Task: estimate the rev-vdW-DF2 result for Bi<sub>3</sub>AsTe<sub>3</sub>S<sub>3</sub> (Cm).
Answer: mass per unit volume 6.73 g/cm³ and formation energy ΔE<sub>cp</sub> relative to the most competing phases 56 meV per atom

Q: What does r2SCAN give for ZrVO4 (C2/c)?
A: The volume per atom is 10.4 Å3/atom.

Task: estimate the r2SCAN result for chalcopyrite BeGeP<sub>2</sub>.
Answer: lattice thermal conductivity along the a axis at room temperature from the Boltzmann transport equation with r2SCAN 66.38 W/m-K, κ<sub>lat</sub>,b (300 K, BTE, r2SCAN) 66.38 W/m-K, r2SCAN BTE lattice thermal conductivity along c at room temperature 69.99 W/m-K, phonon MFP at 50% of cumulative κ<sub>L</sub> at room temperature from the Boltzmann transport equation with r2SCAN 520.1 nm, average LTC at room temperature excluding isotope scattering, from r2SCAN Boltzmann transport calculations 80.74 W/m-K and fractional four-phonon contribution to the inverse lifetime of heat-carrying phonons at room temperature from Boltzmann transport theory at the r2SCAN level 5.0 %

Task: estimate the r2SCAN+rVV10 result for Mg<sub>3</sub>TeSe<sub>2</sub> (Cc).
Answer: mass per unit volume 3.51 g/cm³, formation energy ΔE<sub>cp</sub> relative to the most competing phases 27 meV per atom and atomization energy per atom 3.52 eV per atom

Q: What does r2SCAN+rVV10 give for Y<sub>4</sub>CBi<sub>2</sub> (I4/mmm) (remark: the magnetic order is undecided)?
A: The largest atom-resolved magnetic moment is 0.08 μB, the saturation magnetisation μ_0M_s is 0.05 T, the absolute DOS spin polarization at E<sub>F</sub> is 27 % and the energy advantage of parallel spin alignment over the best alternative arrangement is 1 meV per magnetic atom.

Task: estimate the r2SCAN result for MgAlO(BO<sub>3</sub>) (Pnma).
Answer: electronic contribution to the dielectric constant from r2SCAN 2.86

Q: What does r2SCAN give for InZrS<sub>2</sub> (P-3m1)?
A: The net spin moment is 0.00 μB/atom.

Task: estimate the DD-RSH-CAM with spin-orbit coupling result for Sr<sub>3</sub>As<sub>4</sub> (Fdd2).
Answer: computed band gap 1.18 eV